DFT results

orthorhombic Ca2CuAu2 [Immm], gold-197 Mössbauer spectra | DFT-r2SCAN | ΔEQ(Au) 3.19 mm/s | electric field gradient Vzz at Au 29.9 ×10²¹ V/m² | Au quadrupolar asymmetry parameter ηQ 0.20
rhombohedral Ca4RhAu2 [R-3m], gold-197 Mössbauer spectra | DFT-r2SCAN | ΔEQ(Au) -0.56 mm/s | electric field gradient Vzz at Au -5.31 ×10²¹ V/m² | Au quadrupolar asymmetry parameter ηQ 0.00
monoclinic Y2IrSn [P21/m], iridium-193 Mössbauer spectra | DFT-r2SCAN | ΔEQ(Ir) -6.28 mm/s | electric field gradient Vzz at Ir -38.0 ×10²¹ V/m² | Ir quadrupolar asymmetry parameter ηQ 0.67
orthorhombic La4AgAuN [Cmcm], gold-197 Mössbauer spectra | DFT-r2SCAN | ΔEQ(Au) 3.79 mm/s | electric field gradient Vzz at Au 35.7 ×10²¹ V/m² | Au quadrupolar asymmetry parameter ηQ 0.04
trigonal SrInIrO6 [P-31c], iridium-193 Mössbauer spectra | DFT-r2SCAN | ΔEQ(Ir) 0.84 mm/s | electric field gradient Vzz at Ir 5.44 ×10²¹ V/m² | Ir quadrupolar asymmetry parameter ηQ 0.00
AuTiF6 [C2/m], 197Au Mössbauer spectrum | r2SCAN+rVV10 | ΔEQ(Au) -2.17 mm/s | electric field gradient Vzz at Au -20.4 ×10²¹ V/m² | Au quadrupolar asymmetry parameter ηQ 0.17
Ir2MnAl [P4/mmm], 193Ir Mössbauer spectrum | DFT-r2SCAN | ΔEQ(Ir) 0.47 mm/s | electric field gradient Vzz at Ir 3.05 ×10²¹ V/m² | Ir quadrupolar asymmetry parameter ηQ 0.04
Ca2AuGe3 [Fmmm], 197Au Mössbauer spectrum | DFT-r2SCAN | ΔEQ(Au) 2.83 mm/s | electric field gradient Vzz at Au 26.7 ×10²¹ V/m² | Au quadrupolar asymmetry parameter ηQ 0.02
cubic MgTiCoIr [F-43m], iridium-193 Mössbauer spectra | DFT-r2SCAN | ΔEQ(Ir) -0.12 mm/s
Mg3IrAg2In3 [P-62m], 193Ir Mössbauer spectrum | DFT-r2SCAN | ΔEQ(Ir) 0.48 mm/s | electric field gradient Vzz at Ir 3.09 ×10²¹ V/m² | Ir quadrupolar asymmetry parameter ηQ 0.00
tetragonal NiAuAl4 [P4/mmm], gold-197 Mössbauer spectra | DFT-r2SCAN | ΔEQ(Au) -1.76 mm/s | electric field gradient Vzz at Au -16.6 ×10²¹ V/m² | Au quadrupolar asymmetry parameter ηQ 0.00
orthorhombic Mg2Pd2Au [Cmc21], gold-197 Mössbauer spectra | DFT-r2SCAN | ΔEQ(Au) 0.90 mm/s | electric field gradient Vzz at Au 8.41 ×10²¹ V/m² | Au quadrupolar asymmetry parameter ηQ 0.19